[r²SCAN] AgIBr2 in C2/m, (100) surface, 11.0 Å film: E_vac − E_VBM = 5.9 eV